Simulation summary

Sr2GaGeN in P21/m
functional: r²SCAN
average distance between Ge and its 2 nearest neighbours: 2.454 Å